At the LAK on r2SCAN geometries level, a Zn atom (bonded to 4 O at 1.95 to 2.05 Å) in amorphous InGaZnO_x (In/Ga/Zn molar ratio 1/1/2) (defect-free, quenched sample 8) (remark: such values missed their lab check; a learned potential made the glass) shows a ⁶⁷Zn quadrupole coupling C_Q (eQV_zz/h) of -20.3 MHz. At the HSE06 on r2SCAN geometries level, an O atom (bonded to 2 In and 1 Ga; 3.64 Å from the defect) at interstitial H (charge +1; as a hydroxyl; nearest metals Zn at 2.3 Å, In at 2.4 Å, In at 2.6 Å, In at 2.7 Å and In at 3.5 Å) in amorphous InGaZnO_x (In/Ga/Zn molar ratio 3/2/1) (remark: such values missed their lab check; a learned potential made the glass) shows a NQCC C_Q for ¹⁷O of 6.04 MHz. At the DLPNO-CCSD(T)/CBS//B3LYP-D4 plus ωB97M-V/SMD solvation level, the aqueous cleavage of the Si-C bond of Si(OH)2-CH2 in the ring Si(OH)2CH2(SiH2CH2) (a cluster model of SiC or SiCO) by F⁻ (3 further explicit waters, etchant at 1 mol/L, associative path) (remark: this method missed its lab check; the change with temperature is unreliable) shows a log₁₀(k$_{TST}$/s⁻¹) per bond (80 °C, [etchant] = 1 M) of 0.9. According to HSE06, V_Si near the SiO$_2$/Si$_{0.75}$Ge$_{0.25}$(110) interface (Si$_{0.75}$Ge$_{0.25}$ pseudomorphic to Si) (0.8 Å into the Si0.75Ge0.25 from interface 2, at a site bonded to 1 O + 3 Si) (remark: one site in one model; one charge is only metastable; includes a wider rearrangement of the stack; its rebonding leaves an atom further out short of a bond; not converged with the cell's size; this method missed its lab check; includes rebonding) has a 1D configuration coordinate offset ΔQ, charge states +1/0 of 19.6 amu^½ Å. According to PBEsol, the band of the antisymmetric deformation of CH3 bonded to Si (6 modes per cell) at the reacting site after the step SiMe3Cl → SiMe3* + Cl* on bare (100) facet of TiN (1.2 nm² cell) (remark: such values missed their lab check in r2SCAN+rVV10; the product may have lower forms) has an intensity-weighted band center in the harmonic approximation of 1370 cm-1. At the HSE06 level, near-interface N vacancy in Si$_2$N$_2$O/Si(001) (4.3 Å into the amorphous Si2N2O from interface 1, at a site bonded to 3 Si) (remark: one site in one model; this method missed its lab check) shows a trap energy E$_T$ − E$_V$ for the +1/0 transition, referenced to the Si valence band of 0.30 eV, a (+1/0) charge transition level below the CBM of Si of 0.82 eV, an E$_t$ − E$_v$ (+1/0), a-Si$_2$N$_2$O of 1.96 eV, a conduction band minimum of amorphous Si$_2$N$_2$O minus the (+1/0) charge transition level of 3.05 eV, a trap energy E$_T$ − E$_V$ for the 0/-1 transition, referenced to the Si valence band of 1.05 eV and a (0/-1) charge transition level below the CBM of Si of 0.08 eV. At the RPBE//r2SCAN+rVV10 level, the reaction SiH4(g) + H* → SiH3* + H2(g) (exchange with a surface group; the molecule's Si atom gives one of its own H atoms to the leaving group, and takes the surface's) at a surface C atom at a step's edge on bilayer-stepped 4H-SiC(0001):H surface (2.62 nm² cell) (remark: not checked against measurements; a higher saddle may lie on the way; the saddle covers only a later part of the step; the saddle covers only part of the step) shows a reverse barrier from the adsorbed products of 2.55 eV. At the ωB97M-V/C-PCM//B3LYP-D4 level, the aqueous cleavage of the W-O bond of WO2(OH)-OWO2OH (a cluster model of WO3) by two HF (3 further explicit waters, etchant at 1 mol/L, its parts already together, a path on which the metal first binds the new group) (remark: this method missed its lab check; the metal has fewer neighbors than in many solids, so may react far more easily than its film; the metal may hold too few waters; ωB97M-V's barriers on metals are below measured ones; forms with a further bridge, which can be much lower, were left out) shows a ΔG‡(25 °C, largest rise from reactants or any earlier minimum) of 65.2 kJ mol⁻¹ and a log₁₀(k$_{TST}$/s⁻¹) per bond (25 °C, [preassociated etchant] = 1 M) of 1.4.